the reaction CH2C(O)CHCHCH* + O* → CH2C(O)CHCCH* + OH* on Mo(110) / harmonic transition-state theory on r2SCAN+rVV10//rev-vdW-DF2 (remark: the same calculation in rev-vdW-DF2 missed its lab check on barriers) / log10 of the forward rate constant in site⁻¹ s⁻¹ at 200 °C and unit coverages -3.2 / log10 of the forward rate constant in site⁻¹ s⁻¹ at 300 °C and unit coverages -0.3 / log10 of the forward rate constant in site⁻¹ s⁻¹ at 400 °C and unit coverages 1.8 / log10(k$_{rev}$/s⁻¹) at 300 °C, per site at unit coverages 5.3
amorphous InGaZnO$_4$ with 6.9 OH/nm², reaction O-[C3H9Si]* + Ru(EtCp)2 → O-Ru(EtCp)* + [C3H9Si]EtCp (Ru(EtCp)2 = bis(ethylcyclopentadienyl)ruthenium) at a full inhibitor layer of (dimethylamino)trimethylsilane (bound by SiMe3(NMe2) + H* → SiC3H9* + C2H7N; 3.4 per nm²), 1.16 nm² supercell, gas pressure 10 Pa / transition-state theory on rev-vdW-DF2//r2SCAN+rVV10 (remark: not checked against measurements; crowded by its periodic images; from a constrained structure, not a true saddle; one patch of a glass that a learned potential made; the slab has a lower form; with estimated vibrations) / lg(k/s⁻¹) for the reaction starting from the adsorbed state, 250 °C -46.3
the aqueous conversion of [Hf(C2O4)(OH)2(H2O)3] (pentagonal bipyramidal, singlet, ligand bound by 2 carboxyl O) to [Hf(C2O4)(OH)2(H2O)2] (octahedral, singlet, ligand bound by 2 carboxyl O), balanced by liquid water; ligand, in any protonation state: oxalate / LC-ωPBE-D3(BJ)/SMD//B3LYP-D4 with no outer waters (remark: not checked against measurements) / standard free energy change ΔG° at 25 °C -6.0 kJ mol⁻¹
an extra La atom in amorphous InGaZnO4, charge +3, Fermi level at mid-gap, mean over cells' lowest sites / DFT (r2SCAN) (remark: not checked against measurements; a learned potential made the glass) / incorporation energy with respect to bulk La -8.11 eV / solution energy relative to a free La atom -12.04 eV
cubic RuSi (Pm$\bar{3}$m), isolated 1.09 nm thick (111) slab, 13 atomic layers, Si-terminated on both sides, T = 300 K, transport along [10$\bar{1}$] / DFT (r2SCAN) (remark: not checked against measurements) / ballistic electrical conductance per unit transverse length 7.58 G₀/nm / ballistic Landauer conductance per cross-sectional area G/A 0.537 ×10¹⁵ S/m² / (G$_{bal}$/A)/(G$_{bal}$/A)_bulk 1.25 / σ/σ$_{bulk}$ (same constant τ) 0.959
SiMe3(NH2) adsorbed on hydroxylated α-Al2O3(0001), with 15.3 bridging OH per nm², molecular adsorption, coverage 0.73 nm⁻² / r2SCAN+rVV10 / shortest H-bond distance r(H···O), adsorbate N-H donor 1.90 angstrom / largest Δr(N–H) upon adsorption 0.016 angstrom / largest Δr(Si–N) upon adsorption 0.012 angstrom
amorphous SiO$_2$ with 4.1 OH/nm², reaction O-H* + HfCp2Cl2 → O-Hf(C5H5)Cl2* + CpH (HfCp2Cl2 = dichlorobis(cyclopentadienyl)hafnium) at a full inhibitor layer of (dimethylamino)trimethylsilane (bound by SiMe3(NMe2) + H* → SiC3H9* + C2H7N; 2.8 per nm²), less one molecule per cell,, 1.45 nm² supercell, gas pressure 10 Pa / transition-state theory on rev-vdW-DF2//r2SCAN+rVV10 (remark: not checked against measurements; one patch of a glass that a learned potential made; the slab has a lower form; with estimated vibrations) / log10 of the site-normalised net rate (s⁻¹) at 150 °C, parallel reactions not considered -18.9 / log10 of the site-normalised net rate (s⁻¹) at 250 °C, parallel reactions not considered -15.9 / log10 of the site-normalised net rate (s⁻¹) at 350 °C, parallel reactions not considered -13.9
monoclinic P21/c HfO$_2$ co-doped with La (6.25%) and Ta (6.25%) on the cation sublattice, +2% biaxial strain relative to the polar phase's (001) plane, lowest-energy orientation for this phase, one Hf$_{28}$La$_2$Ta$_2$O$_{64}$ SQS cell / DFT (r2SCAN) (remark: not checked against measurements) / short lattice constant of the pseudocubic cell 5.160 angstrom / second-longest pseudocubic lattice parameter 5.171 angstrom / longest pseudocubic axis 5.379 angstrom
the reaction NH3* + O* → NH2* + OH* on Ir(111) precovered with 7.8 O per nm², 1.03 nm² cell / optB88-vdW//rev-vdW-DF2 (remark: not checked against measurements) / reaction energy at infinite separation of the adsorbed species 0.77 eV
Si(100)-(2×1):Cl with one Cl per dimer atom, reaction Cl* + SiHCl3 → H* + SiCl4, 1.18 nm² supercell, gas pressure 10 Pa / transition-state theory on ωB97M-V//r2SCAN+rVV10 (remark: r2SCAN+rVV10 missed its lab check on sticking probabilities) / log10 of the site-normalised net rate (s⁻¹) at 150 °C, parallel reactions not considered -22.0 / log10 of the site-normalised net rate (s⁻¹) at 250 °C, parallel reactions not considered -17.8 / log10 of the site-normalised net rate (s⁻¹) at 350 °C, parallel reactions not considered -15.0 / log10 of the site-normalised net rate (s⁻¹) at 450 °C, parallel reactions not considered -12.9
interstitial H$_2$ molecule in 1:4:1 amorphous In-Ga-Zn oxide (ratio In:Ga:Zn), mean over near-void sites / HSE06 + transition-state theory with r2SCAN prefactors (remark: a learned potential made the glass; not checked against measurements) / log10(Γ/s⁻¹) for H$_2$ site-to-site hopping via the lowest barrier, q = 0, T = 100 °C -3.2 / log10(Γ/s⁻¹) for H$_2$ site-to-site hopping via the lowest barrier, q = 0, T = 250 °C 1.3 / log10(Γ/s⁻¹) for H$_2$ site-to-site hopping via the lowest barrier, q = 0, T = 400 °C 3.7
N on O's site in amorphous In-Ga oxide (In:Ga = 3:1), mean over sites / hybrid DFT (HSE06) (remark: a learned potential made the glass; not checked against measurements, and a related check on crystals missed; a single hole may be bound too weakly) / effective electron–electron correlation energy U -0.38 eV
N on O's site in amorphous In-Ga-Zn oxide (In:Ga:Zn = 5:1:6), at an O site originally bonded to In at 2.14 Å, In at 2.20 Å, In at 2.21 Å, Fermi level at the conduction band minimum, against ½N2 and ½O2 / HISS (remark: a learned potential made the glass; not checked against measurements, and a related check on crystals missed; a single hole may be bound too weakly; one site in one model) / energy required to form the defect in charge state 0 5.05 eV
hexagonal Ru (P6$_3$/mmc), Ag on a lattice site / r2SCAN + defect scattering theory / orientationally averaged specific residual resistivity (dilute limit) 4.64 μΩ cm per at.% / dρ_0,a/dc (c → 0) 5.05 μΩ cm per at.% / residual resistivity increase per at.% of defects along [001], dilute limit 3.83 μΩ cm per at.%
reaction Rh(C2H4)2(Cp)* → Rh(cyclo[CCHCHCHCH])(C2H4)2* + H* on Rh(111) precovered with 1.9 (Cp) per nm², cell cross-section 1.57 nm^2 / r2SCAN+rVV10//rev-vdW-DF2 (remark: the same calculation in rev-vdW-DF2 missed its lab check on clean surfaces' barriers; the slab's lower magnetic state isn't used) / activation energy from the adsorbed reactant 0.38 eV / transition-state energy relative to that on the clean surface, both referenced to the gas phase 0.26 eV
gaseous ZrCl2, name: zirconium dichloride / ωB97M-V//ωB97X-D3(BJ) (remark: the singlet is spin-contaminated, so the true gap is probably about twice this) / singlet–triplet electronic energy gap (E$_S$ − E$_T$) 0.09 eV